Calculated properties

compound & symmetry & case & method & remark & result \\
\hline
rhombohedral PdAlO2 & R-3m, rhombohedral & - & hybrid DFT (HSE06) & - & density of states within about 0.2 eV of the Fermi level 0.075 states/eV per atom \\
Ta2AsP & Pmc21 & - & AM05 & - & density of states within about 0.2 eV of the Fermi level 0.295 states/eV per atom \\
CaCd5P4 & P-3m1 & - & DFT (PBEsol) & - & density of states within about 0.2 eV of the Fermi level 0.098 states/eV per atom \\
tetragonal EuPdGe3 & I4mm, tetragonal & - & N12 & doubtful & density of states within about 0.2 eV of the Fermi level 0.486 states/eV per atom; spin polarisation near the Fermi level 28.04 % \\
Sc2ZrIn & P4/mmm & - & AM05 & - & density of states within about 0.2 eV of the Fermi level 0.964 states/eV per atom; mean Fermi velocity 2.801 10⁵ m/s \\
rhombohedral VS2 & R-3m, rhombohedral & -1.6% biaxial strain parallel to (0001) & HSE06+D3(BJ) & - & density of states within about 0.2 eV of the Fermi level 0.475 states/eV per atom; mean Fermi velocity 4.839 10⁵ m/s; energy relative to the unstrained cell 80.55 meV/atom; mean in-plane stress, positive in tension -4.106 GPa \\
Ni5Sn & Cmmm & - & r²SCAN+rVV10 & - & density of states within about 0.2 eV of the Fermi level 0.958 states/eV per atom; spin polarisation near the Fermi level -59.77 %; largest spin moment on one atom 0.509 μB \\
orthorhombic Si7C & Amm2, orthorhombic & - & SCAN+rVV10 & - & density of states within about 0.2 eV of the Fermi level 0.059 states/eV per atom \\